Simulation summary

compound  system  theory  remark  Fermi-referenced Co 2p3/2 XPS binding energy calibrated to a single measured peak [eV]
adsorbate-free Co(0001)  surface Co atom (bonded to 9 Co, and to O and C of the adsorbate; 0.1 Å above the adsorbate-free surface's top heavy atom; one of 2 alike) beside reacted W(CO)6 (split into C5O5W (on Co) and CO (on Co)), adsorption density 1.19 nm⁻²  PBEsol ΔSCF on r2SCAN+rVV10 geometries  its lab check passed, but had no case like this; its calibration, in a metal, may not carry over; other products may be lower; about the mean of a spin-split line  778.15